Formula; Space group; System; Method; Remark; Result
monoclinic HfO₂; -; nearest-neighbor Ca_Hf–Si_Hf pair, charge -1, spin 1/2, about C1 symmetry, nucleus: O with 1 Si at 1.73 Å, 1 Hf at 2.24 Å and 1 Ca at 2.78 Å, with the most spin; r²SCAN on HSE06 geometries; "this charge is never the stable one; in a test radical the isotropic part was over 25% off the all-electron value"; "¹⁷O A_iso -92.6 MHz; axial component of the ¹⁷O hyperfine tensor, (A∥ − A_iso)/2 -78.0 MHz"
ordered Hf₀.₅Zr₀.₅O₂; Pc; nearest-neighbor Si_Hf–Si_Hf pair, polar orthorhombic phase, Hf and Zr in alternate (001) planes, charge +1, spin 1/2, about C1 symmetry, nucleus: O with 1 Si at 1.65 Å and 2 Zr at 2.18 to 2.34 Å, 2.56 Å from the atom with the most spin; PBEsol on HSE06 geometries; a lower, rearranged state exists; "¹⁷O A_iso -13.1 MHz; axial component of the ¹⁷O hyperfine tensor, (A∥ − A_iso)/2 -13.2 MHz; nuclear quadrupole coupling constant of ¹⁷O -3.65 MHz; local spin population from Voronoi analysis 0.082 electrons"
sapphire (Al₂O₃); -; nearest-neighbor Ge_Al–Hf_Al pair, charge +1, spin 1/2, about C3 symmetry, nucleus: O with 1 Ge at 1.83 Å and 3 Al at 1.88 to 2.05 Å, 1.83 Å from the atom with the most spin, mean of 3 alike; PBEsol on HSE06 geometries; this charge is never the stable one; "¹⁷O A_iso -66.9 MHz; axial component of the ¹⁷O hyperfine tensor, (A∥ − A_iso)/2 -10.9 MHz; nuclear quadrupole coupling constant of ¹⁷O -3.60 MHz; local spin population from Voronoi analysis 0.066 electrons"
alpha-quartz SiO₂; -; Re_Si, charge +1, spin 1, about C2 symmetry, nucleus: O with 2 Si at 1.60 to 1.62 Å, 3.52 Å from the atom with the most spin, mean of 2 alike; DD-PBE0 on HSE06 geometries; -; "¹⁷O A_iso -0.22 MHz; axial component of the ¹⁷O hyperfine tensor, (A∥ − A_iso)/2 -0.27 MHz; nuclear quadrupole coupling constant of ¹⁷O -5.34 MHz; local spin population from Voronoi analysis 0.001 electrons"
monoclinic Ga₂O₃; -; nearest-neighbor C_O–Ge_Ga pair, charge 0, spin 1/2, on the Ga site with 4 O at a mean 1.84 Å and the O site with 3 Ga at a mean 1.87 Å, about C1 symmetry, nucleus: O with 1 Ge at 1.81 Å and 3 Ga at 2.03 to 2.22 Å, 2.96 Å from the atom with the most spin; PBEsol on HSE06 geometries; -; "¹⁷O A_iso -6.72 MHz; axial component of the ¹⁷O hyperfine tensor, (A∥ − A_iso)/2 -1.99 MHz; nuclear quadrupole coupling constant of ¹⁷O -4.22 MHz; local spin population from Voronoi analysis 0.011 electrons"
MgO; -; Zr_Mg, charge 0, spin 1, about D4h symmetry, nucleus: O with 6 Mg at 2.10 to 2.11 Å, 3.64 Å from the atom with the most spin, mean of 8 alike; PBEsol on HSE06 geometries; a mean over unlike nuclei or directions; "¹⁷O A_iso -4.29 MHz; axial component of the ¹⁷O hyperfine tensor, (A∥ − A_iso)/2 -0.22 MHz; nuclear quadrupole coupling constant of ¹⁷O 0.07 MHz; local spin population from Voronoi analysis 0.004 electrons"
monoclinic ZrO2; P21/c; Ru on Zr's site, charge 0, spin 1, about C1 symmetry, nucleus: O with 1 Ru at 1.98 Å and 2 Zr at 2.07 to 2.09 Å, 1.98 Å from the atom with the most spin; HSE06; -; "¹⁷O A_iso -0.58 MHz; axial component of the ¹⁷O hyperfine tensor, (A∥ − A_iso)/2 -3.04 MHz; nuclear quadrupole coupling constant of ¹⁷O -4.73 MHz; asymmetry parameter of the electric-field-gradient (EFG) tensor 0.65; local spin population from Voronoi analysis 0.009 electrons; Np↑ − Np↓ in the atom's PAW sphere 0.001 electrons"
rutile TiO2; P42/mnm; F on O's site next to F on O's site, charge +1, spin 1/2, about C1 symmetry, nucleus: O with 3 Ti at 1.86 to 2.02 Å, 2.02 Å from the atom with the most spin; PBEsol on HSE06 geometries; this charge is never the stable one; "¹⁷O A_iso 4.01 MHz; axial component of the ¹⁷O hyperfine tensor, (A∥ − A_iso)/2 -1.71 MHz; local spin population from Voronoi analysis 0.010 electrons"